First-principles data

Calculations on the (110) surface of Hf2Nb2Zn in I4/mmm (9.4 Å film) with DFT-PBEsol yield a work function of 4.51 eV.
Calculations on monoclinic HfO2 (100) in No. 12 (7.7 Å film) with DFT-r2SCAN yield an electron affinity of 2.76 eV. Experimentally, HfO2 (phase not stated) has an electron affinity of 2.7 eV.
Calculations on monoclinic LaO2 (010) in No. 12 (4.1 Å film) with DFT-HSE06 yield a computed smallest direct gap of 4.140 eV.
With DFT-r2SCAN, we obtain for a neutral Mn antisite on the Hf site (MnHf) (14-fold site) in trigonal Hf6MnAs2 in No. 157 (27-atom cell, from the pure elements) (remark: doubtful: it includes the strain energy of another functional's geometry) a formation energy of 1.37 eV.